An Ir interstitial defect in m-hafnium dioxide (total magnetic moment 2 μB for q = +5 and 1 μB for q = +4) was studied in HSE06 (remark: an unsure charge correction; the host also self-traps holes; such barriers missed their lab check, and real ones can be far lower), where its classical activation energy for hole capture at charge +4, from the CC diagram equals 0.21 eV and its non-radiative hole-capture barrier by Marcus theory, starting from charge state +4 equals 0.21 eV.
Be on C's site in 4H-SiC (P63mc) (on the quasi-cubic site of C, net spin 2 μB at charge +2 and 3 μB at charge +1, in a metastable form at charge +2) was studied in DD-r2SCAN (remark: it has rearranged away from the named sites; one charge is never the lowest (negative U); one vibration describes it poorly; such barriers missed their lab check, and real ones can be far lower), where its classical activation energy for hole capture at charge +1, from the CC diagram equals 0.02 eV and its non-radiative hole-capture barrier by Marcus theory, starting from charge state +1 equals 0.01 eV.
Within HSE06, a native N interstitial in beta-silicon nitride (total magnetic moment 1 μB for q = -2 and 0 μB for q = -3, metastable configuration at q = -2) (remark: one charge is never the lowest (negative U); an unsure charge correction; such barriers missed their lab check, and real ones can be far lower) is found to have a classical activation energy for electron capture at charge -2, from the CC diagram of 1.92 eV.
The Li-vacancy pair (Li_Ga–V_N) in alpha-gallium(III) nitride (total magnetic moment 1 μB for q = 0 and 0 μB for q = -1, metastable configuration at q = -1) was studied in HISS (remark: one charge is never the lowest (negative U); such barriers missed their lab check, and real ones can be far lower), where its classical activation energy for electron capture at charge 0, from the CC diagram equals 0.38 eV, its electron capture barrier from Marcus theory (initial charge state 0) equals 0.38 eV and its non-radiative hole-capture barrier by Marcus theory, starting from charge state -1 equals 0.09 eV.
The vacancy-O pair (V_Si–Oᵢ) in diamond cubic silicon (Fd-3m, cubic) (total magnetic moment 0 μB for q = 0 and 1 μB for q = -1) was studied in HISS (remark: a lower electronic state was found; such barriers missed their lab check, and real ones can be far lower), where its classical activation energy for electron capture at charge 0, from the CC diagram equals 0.04 eV, its electron capture barrier from Marcus theory (initial charge state 0) equals 0.07 eV and its non-radiative hole-capture barrier by Marcus theory, starting from charge state -1 equals 1.00 eV.